Q: What does DFT-r2SCAN give for the (001) surface plane of orthorhombic Sr3Cu2O5 [No. 71] (O-terminated, with Sr beneath, from the bulk band edges)?
A: The conduction band minimum below the vacuum level is 1.94 eV.

Task: estimate the r²SCAN+rVV10 result for the (11-2) surface plane of monoclinic KHC2O4 [No. 14] (O-terminated, with K beneath, from the bulk band edges).
Answer: conduction band minimum below the vacuum level 3.03 eV

Task: estimate the DFT-HSE06 result for the (010) surface of SiO2 [C2/m] (ending in O over 2 Si, from the bulk band edges).
Answer: conduction band minimum below the vacuum level 1.95 eV
When SiO2 (amorphous) is measured, the electron affinity is 0.9 eV (298 K).

Q: What does DFT-r2SCAN give for the (010) surface plane of monoclinic Na2Zn2O3 [No. 14] (Na-terminated, with Zn beneath, from the bulk band edges)?
A: The conduction band minimum below the vacuum level is 2.40 eV.